Task: estimate the PBEsol result for tetragonal AlPSr in P4/nmm, #129.
Answer: density of states within about 0.2 eV of the Fermi level 0.222 states/eV per atom

Task: estimate the PBE+D3(BJ) result for trigonal Pt2Se6Sn in P-3m1, #164 (ε = +3% along [0001], all other strain components zero).
Answer: density of states within about 0.2 eV of the Fermi level 0.149 states/eV per atom, energy relative to the unstrained cell 2.049 meV/atom and uniaxial stress, positive in tension 0.989 GPa

Q: What does PBEsol give for Co3NiSi4 in R3 (-3% biaxial strain in the (0001) plane)?
A: The density of states within about 0.2 eV of the Fermi level is 0.414 states/eV per atom.

Q: What does LDA give for Hf3IrSi4 in Pm (on the lattice of Ti3IrSi4)?
A: The density of states within about 0.2 eV of the Fermi level is 0.360 states/eV per atom.

Q: What does LDA+SOC give for Hg2TeS in P4/mmm (remark: doubtful)?
A: The density of states within about 0.2 eV of the Fermi level is 0.748 states/eV per atom and the mean Fermi velocity is 4.110 10⁵ m/s.

Q: What does PBEsol give for tetragonal Li2PtZn in P4/mmm, #123?
A: The density of states within about 0.2 eV of the Fermi level is 0.367 states/eV per atom.

Q: What does r²SCAN+rVV10 give for PbSiBi2 in R3m (at 2 GPa) (remark: doubtful)?
A: The density of states within about 0.2 eV of the Fermi level is 0.563 states/eV per atom and the mean Fermi velocity is 9.261 10⁵ m/s.

Task: estimate the PBEsol result for orthorhombic AuCu2Sn in Pmmn, #59 (+1.12% [001]/[010] shear strain).
Answer: density of states within about 0.2 eV of the Fermi level 0.258 states/eV per atom, energy relative to the unstrained cell 0.102 meV/atom and shear stress 0.221 GPa